{"compound": "bond scission of adsorbed SiF4 that gives SiF3* and F* on iridium (211)", "method": "RPBE//rev-vdW-DF2", "transition-state level on the energy profile, with the gas-phase reactant as zero [eV]": 1.10}
{"compound": "bond scission of adsorbed CH4 that gives CH3* and H* on ruthenium (10-11)", "method": "RPBE//rev-vdW-DF2", "transition-state level on the energy profile, with the gas-phase reactant as zero [eV]": 0.89}
{"compound": "decomposition of adsorbed SiI3N(C(CH3)(NCH3))(CH3) to adsorbed SiI2N(C(CH3)(NCH3))(CH3) and an adsorbed iodine atom on the silicon-terminated (011) surface of IrSi (indexed with b < a < c)", "method": "RPBE//rev-vdW-DF2", "transition-state level on the energy profile, with the gas-phase reactant as zero [eV]": 0.46}
{"compound": "dissociation of adsorbed O2 into 2 adsorbed O atoms on Rh(111) at an O precoverage of 9.9 nm⁻²", "system": "1.01 nm² of surface per periodic cell", "method": "optB88-vdW//rev-vdW-DF2", "remark": "the same calculation in rev-vdW-DF2 missed its lab check on clean surfaces' barriers; the layer rearranges into a higher form than its reference, and a lower one may exist; the search may have missed a lower arrangement of the layer; any barrier to entering the layer is left out", "transition-state level on the energy profile, with the gas-phase reactant as zero [eV]": 0.16}
{"compound": "bond scission of adsorbed SiH4 that gives SiH3* and H* on molybdenum (321)", "method": "rev-vdW-DF2", "remark": "this method missed its lab check; the path may rise further; it probably has a faster way to split; only an estimate, as no saddle converged; a reactant or product has no intact minimum", "transition-state level on the energy profile, with the gas-phase reactant as zero [eV]": -2.16}
{"compound": "loss of one F atom from adsorbed AlF2I to the Al/Ir-terminated IrAl(110) surface, leaving AlFI* and F*", "method": "RPBE//rev-vdW-DF2", "transition-state level on the energy profile, with the gas-phase reactant as zero [eV]": -0.76}
{"compound": "reaction Al(CH3)3* → Al(CH3)2* + CH3* on Al/Ni-terminated NiAl(110) precovered with 7.5 Cl per nm²", "system": "0.94 nm² of surface per periodic cell", "method": "RPBE//rev-vdW-DF2", "transition-state level on the energy profile, with the gas-phase reactant as zero [eV]": 1.62}
{"compound": "breakup of surface-bound SiBr3CH3 into surface-bound SiBr2CH3 and Br fragments on (021)-oriented, Si-terminated C49 TiSi2 (crystal axes chosen so that a < c < b)", "method": "RPBE//rev-vdW-DF2", "transition-state level on the energy profile, with the gas-phase reactant as zero [eV]": 1.05}
{"compound": "loss of one H atom from adsorbed CH3CH2CH3 to the Al/Sc-terminated Al3Sc(111) surface, leaving CH3CH2CH2* and H*", "method": "RPBE//rev-vdW-DF2", "transition-state level on the energy profile, with the gas-phase reactant as zero [eV]": 1.77}
{"compound": "bond scission of adsorbed CH3CH2CH2CH3 that gives CH3CH2CH2CH2* and H* on platinum (111)", "method": "RPBE//rev-vdW-DF2", "transition-state level on the energy profile, with the gas-phase reactant as zero [eV]": 1.24}
{"compound": "conversion of the ring species cyclo[CH2CH2CH2CH2CH2]* to cyclo[CH2CH2CH2CH2CH]* with release of H* onto Hf/N-terminated HfN(100)", "method": "RPBE//rev-vdW-DF2", "remark": "the program warned about an electronic state", "transition-state level on the energy profile, with the gas-phase reactant as zero [eV]": 1.64}
{"compound": "reaction Cu(acac)2* → Cu(CH3C(O)CHC(CH2)O)(acac)* + H* on Al-terminated θ-CuAl2(001) precovered with 1.6 acac per nm²", "system": "1.83 nm² cell, acac: acetylacetonate", "method": "r2SCAN+rVV10//rev-vdW-DF2", "remark": "the same calculation in rev-vdW-DF2 missed its lab check on clean surfaces' barriers; the surface itself rearranges; the layer rearranges into a higher form than its reference, and a lower one may exist", "transition-state level on the energy profile, with the gas-phase reactant as zero [eV]": -3.03, "transition-state destabilisation relative to the clean surface, both energies referenced to the gas (positive = less stable) [eV]": 0.33}
{"compound": "the reaction C2H6* → C2H5* + H* on Co/Si-terminated CoSi2(110)", "method": "RPBE//rev-vdW-DF2", "transition-state level on the energy profile, with the gas-phase reactant as zero [eV]": 1.28}
{"compound": "the reaction Co(tmeda)Cl2* → CoCl2* + tmeda* on Co(0001)", "system": "tmeda: tetramethylethylenediamine", "method": "optB88-vdW//rev-vdW-DF2", "remark": "the same calculation in rev-vdW-DF2 missed its lab check; a lower path, on which other bonds change too, may exist; the barrier may be far too high, as the path may not begin at the reactant's lowest pose; it probably has a faster way to split; only an estimate, as no saddle converged", "transition-state level on the energy profile, with the gas-phase reactant as zero [eV]": -1.21}
{"compound": "the reaction SiH2I2* → SiH2I* + I* on Ni-terminated δ-Ni2Si(100) (axes b < a < c)", "method": "rev-vdW-DF2", "remark": "this method missed its lab check; it probably has a faster way to split", "transition-state level on the energy profile, with the gas-phase reactant as zero [eV]": -2.34}
{"compound": "CH3NH2* → CH3* + NH2* on Si-terminated NbSi2(10-12)", "method": "rev-vdW-DF2", "remark": "this method missed its lab check", "transition-state level on the energy profile, with the gas-phase reactant as zero [eV]": 0.61}